According to DFT (r2SCAN), WRu3 (space group Pmm2) has a plasma frequency ωp of 6.44 eV, a Fermi-surface rms average of vF of 5.12 ×10⁵ m/s, a λ × ρ0 of 6.64 ×10⁻¹⁶ Ω m², a lowest free-carrier plasma energy of 5.97 eV, an ωp,max of 7.22 eV and a resistivity × MFP along the best axis of 5.31 ×10⁻¹⁶ Ω m².
According to DFT (r2SCAN), anhydrous carnotite (KUVO6) has a K 3p PDOS per atom integrated over occupied states of 6.0, a DOS-weighted average of E − E_VBM over occupied K 3p states of -11.16 eV, a U 6d PDOS per atom integrated over occupied states of 1.7, a DOS-weighted average of E − E_VBM over occupied U 6d states of -3.27 eV, a U 5f PDOS per atom integrated over occupied states of 2.6 and a DOS-weighted average of E − E_VBM over occupied U 5f states of -1.70 eV.
According to DFT (r2SCAN), Pt8Zn (space group I4/mmm) has an interband ε2 averaged over 800–2500 nm of 57.
According to DFT (r2SCAN), Rb2Mg(H2P2O7)2·2H2O (space group P-1) has a 45 component of the elastic stiffness tensor in Voigt notation of 0.9 GPa, a 46 component of the elastic stiffness tensor in Voigt notation of 1.3 GPa and a 56 component of the elastic stiffness tensor in Voigt notation of 1.5 GPa.